DFT results

crystal	space group	theory	states at the Fermi level [per eV per atom]
BiSnSe	R3m, No. 160	r2SCAN+rVV10	0.10
Ta4NiP	P4/mcc, No. 124	r²SCAN	0.65
Sr4Pd3Pt	Pmm2	r²SCAN	0.22
LaMg4Co	Pmma, No. 51	r²SCAN	0.46
Pa3P4	I-43d, No. 220	r²SCAN	1.37
Ba6Au3IBr2	C2/m, No. 12	r2SCAN+rVV10	0.23
SrRh2Zn	R-3m, No. 166	r²SCAN	0.64
Y4GeTe2Se	P2/m, No. 10	r2SCAN+rVV10	0.35